compound, method, remark, result, experiment
Pm-3m MgAg(110) on Amm2 BaTiO3(010), r2SCAN+rVV10, this method failed a lab check: work of separation, work of separation (WoS) 1.46 J/m^2, -
InSe(0001) [P-6m2]/SiO2(001) [I-42d] interface, r2SCAN+rVV10, -, work of separation (WoS) 0.68 J/m^2; d_min (film–substrate) 2.08 Å; interface dipole Δ -2.15 eV, -
Bi2GeTe4(0001) [R-3m]/ZnTiO3(0001) [R-3] interface, r2SCAN+rVV10, -, work of separation (WoS) 0.41 J/m^2; d_min (film–substrate) 2.92 Å; interface dipole Δ -0.62 eV, -
Pd3S(110) [Cmcm]/Cr3Si(110) [Pm-3n] interface, r2SCAN+rVV10, -, work of separation (WoS) 5.15 J/m^2; d_min (film–substrate) 2.27 Å; ΔΦ (film relative to the substrate) 0.78 eV, -
AlN(10-10) [P63mc]/Te3SeO8(001) [P-1] interface, r2SCAN+rVV10, -, work of separation (WoS) 1.27 J/m^2; d_min (film–substrate) 1.81 Å; interface dipole Δ 1.05 eV, -
Pm-3m LiTl(110) on Im-3m W(110), r2SCAN+rVV10, -, work of separation (WoS) 2.43 J/m^2; d_min (film–substrate) 2.74 Å; ΔΦ (film relative to the substrate) -1.15 eV, -
Si3Ge(210) [P-4m2] [diamond structure (310)]/Al2O3(100) [C2/m] interface, r2SCAN+rVV10, -, work of separation (WoS) 0.59 J/m^2; d_min (film–substrate) 1.78 Å; interface dipole Δ 1.08 eV, -
PtTe(0001) [R-3m]/SrO2(001) [I4/mmm] interface, r2SCAN+rVV10, this method failed a lab check: work of separation, work of separation (WoS) 0.52 J/m^2, -
CaNb2O4(100) [Pbcm]/BaSnO3(100) [Pm-3m] interface, r2SCAN+rVV10, -, work of separation (WoS) 2.07 J/m^2; d_min (film–substrate) 2.05 Å; interface dipole Δ -0.59 eV, -
Bi2OS2(001) [P4/nmm]/CuInTe2(001) [I-42d] interface, r2SCAN+rVV10, -, work of separation (WoS) 0.18 J/m^2; d_min (film–substrate) 3.34 Å; interface dipole Δ -0.13 eV, -
Lu2Ti2O7(100) [Fd-3m]/Ba3SiO5(001) [I4/mcm] interface, r2SCAN+rVV10, -, work of separation (WoS) 1.76 J/m^2; d_min (film–substrate) 1.83 Å; interface dipole Δ 3.26 eV, -
FeCo(110) [Pm-3m]/FeAl6(001) [Cmcm] interface, r2SCAN+rVV10, -, work of separation (WoS) 4.03 J/m^2; d_min (film–substrate) 2.39 Å; ΔΦ (film relative to the substrate) 0.69 eV, -
film of In(101) on TiSi-terminated Ti5Si3(10−11), r2SCAN+rVV10, -, interfacial cleavage energy 1.99 J/m^2; work of adhesion (capped at twice the metal surface energy) 1.03 J/m^2; θ_c 0 degrees; film–substrate separation 1.57 Å, -
film of Ni(111) on baddeleyite-structured ZrO2(111), r2SCAN+rVV10, this method failed a lab check: a work of adhesion's change between two substrates, interfacial cleavage energy 1.39 J/m^2; work of adhesion (capped at twice the metal surface energy) 1.39 J/m^2; θ_c 116 degrees, Ni on ZrO2: work of adhesion 0.9 J/m² (liquid metal)
Au(111) [Fm-3m]/Ru(10-11) [P63/mmc] interface, r2SCAN+rVV10, -, work of separation (WoS) 3.54 J/m^2; d_min (film–substrate) 2.68 Å; ΔΦ (film relative to the substrate) 0.24 eV, -
K2PtS2(013) [Immm]/Ca2PI(0001) [R-3m] interface, r2SCAN+rVV10, -, work of separation (WoS) 0.23 J/m^2; d_min (film–substrate) 3.32 Å; interface dipole Δ -0.26 eV, -